Computed values

Q: What does TASK give for interstitial C near the SiO<sub>2</sub>/4H-SiC interfaces on both polar faces (model 3) (0.9 Å into the amorphous SiO2 from interface 1, the Si face, (0001), of 4H-SiC against SiO2, bonded to 1 C + 1 H at charge +2, bonded to 1 C + 1 H + 1 Si at charge -2) (remark: one site in one model; one charge is only metastable; the defect moves or rebonds away from this site; the same calculation in HSE06 missed its lab check)?
A: The trap energy E<sub>T</sub> − E<sub>V</sub> for the 0/-1 transition, with E<sub>V</sub> of 4H-SiC is 3.51 eV and the trap energy E<sub>T</sub> − E<sub>V</sub> for the -1/-2 transition, with E<sub>V</sub> of 4H-SiC is 3.49 eV.